| crystal | space group | functional | remark | heat of formation [eV atom⁻¹] |
|---|---|---|---|---|
| rhombohedral SiBiTe3 | R-3, #148 | SCAN+rVV10 | - | -0.13 |
| monoclinic PbSnSSe | P2_1/m, #11 | mBEEF | doubtful: it includes the strain energy of another functional's geometry | -0.43 |
| orthorhombic Rb2InGaH4 | Amm2, #38 | r²SCAN+D4 | doubtful: it includes the strain energy of another functional's geometry | -0.27 |
| rhombohedral Al7P5Sb2 | R3m, #160 | PET-MAD-S 1.6 (machine-learned potential) | - | -0.53 |
| orthorhombic Ni2Fe3 | Immm, #71 | GGA-PBEsol | - | 0.01 |
| NaLi2BN2 | I4/mmm | r²SCAN+D3(BJ) | doubtful: it includes the strain energy of another functional's geometry | -0.90 |
| orthorhombic TiTaGaAl | Pmmm, #47 | HSE | - | -0.39 |
| monoclinic AuAsO2 | P2_1/m, #11 | DFT-LDA | - | -0.85 |
| orthorhombic Au2CdHfSe2Te2 | Fmm2, #42 | r²SCAN+D3(BJ) | - | -0.41 |
| orthorhombic Al5PAs2Sb2 | Imm2, #44 | r²SCAN | - | -0.46 |
| CaPbSe2 | P4/mmm | vdW-DF-cx | - | -1.42 |
| triclinic Al2In2P2AsSb | P1, #1 | PET-OMat-S (machine-learned potential) | - | -0.31 |